First-principles data

Within rev-vdW-DF2, H2O coadsorbed with acac on Rh(211) (acac preadsorbed at 1.7 nm⁻²) (1.78 nm² cell, acac: acetylacetonate) is found to have a nearest-neighbour O_ads–Rh_surf distance of 2.20 angstrom and a maximum O-H bond length within the adsorbate of 1.01 angstrom.